Computed values

Task: estimate the MACE-MPA-0 (machine-learned potential) result for LaPtGaO6 in P312.
Answer: lowest optical-branch frequency at the BZ center (negative for an imaginary mode) 103.0 cm-1

Task: estimate the GGA-PBEsol result for an isolated sheet of titanium(IV) sulfide (+1% in-plane biaxial strain).
Answer: lowest optical-branch frequency at the BZ center (negative for an imaginary mode) 152.9 cm-1

Q: What does PET-OMat-S (machine-learned potential) give for RbNaLiNiO2 in I-4m2?
A: The lowest optical-branch frequency at the BZ center (negative for an imaginary mode) is -170.0 cm-1.

Task: estimate the rVV10 result for C₁₀H₆O₆ in C2/c (1.5 GPa).
Answer: lowest optical-branch frequency at the BZ center (negative for an imaginary mode) 65.81 cm-1

Task: estimate the DFT-LDA result for carbon diselenide in P4₂/mnm (1.5 GPa).
Answer: lowest optical-branch frequency at the BZ center (negative for an imaginary mode) 25.35 cm-1

Task: estimate the MACE-MPA-0 (machine-learned potential) result for O1 Ti3 Zr1 in Pm3̄m.
Answer: lowest optical-branch frequency at the BZ center (negative for an imaginary mode) 129.5 cm-1

Q: What does GGA-PBEsol give for Ag3 Mn3 S8 V1 in R3̄m?
A: The lowest optical-branch frequency at the BZ center (negative for an imaginary mode) is 32.88 cm-1.

Q: What does SevenNet-l3i5 (machine-learned potential) give for Cu3NiTe4 in P-43m?
A: The lowest optical-branch frequency at the BZ center (negative for an imaginary mode) is 20.18 cm-1.

Task: estimate the MACE-MPA-0 (machine-learned potential) result for Cd3 V1 in Pm3̄m.
Answer: lowest optical-branch frequency at the BZ center (negative for an imaginary mode) 82.52 cm-1

Q: What does PET-OMAD-S (machine-learned potential) give for Al2 N4 Sn1 Zn1 in Pm?
A: The lowest optical-branch frequency at the BZ center (negative for an imaginary mode) is 106.8 cm-1.

Q: What does MACE-MPA-0 (machine-learned potential) give for Mn1 O8 Rh2 W1 in P2/m?
A: The lowest optical-branch frequency at the BZ center (negative for an imaginary mode) is 116.0 cm-1.

Task: estimate the r2SCAN+D3(BJ) result for C₆H₁₆Cu₂N₂O₁₂ in P1̄.
Answer: lowest optical-branch frequency at the BZ center (negative for an imaginary mode) 45.84 cm-1

Q: What does rev-vdW-DF2 give for Ba2 Cl2 P1 Tl1 in P6̄m2 (-2.25% [11̄00] uniaxial strain)?
A: The lowest optical-branch frequency at the BZ center (negative for an imaginary mode) is 24.30 cm-1.

Task: estimate the MACE-MPA-0 (machine-learned potential) result for In3P2As in I-4m2.
Answer: lowest optical-branch frequency at the BZ center (negative for an imaginary mode) 60.81 cm-1

Task: estimate the MACE-MPA-0 (machine-learned potential) result for Cd2 Se2 Te1 Zn1 in P3m1.
Answer: lowest optical-branch frequency at the BZ center (negative for an imaginary mode) 32.41 cm-1

Task: estimate the GGA-PBEsol result for Lu3 Nb1 O7 in Cmcm (in the La₃NbO₇ lattice).
Answer: lowest optical-branch frequency at the BZ center (negative for an imaginary mode) -127.6 cm-1, average electronic part of the relative permittivity 5.047 and long-wavelength refractive index n_∞ averaged over polarisation directions 2.247